- HfZrNiSi3 (Pm): PBEsol+DMFT highest long-lived on-site d-electron moment in the paramagnetic (PM) phase 0.090 Bohr magnetons, largest instantaneous d-shell magnetic moment 1.046 Bohr magnetons, m*/m$_{band}$ 1.117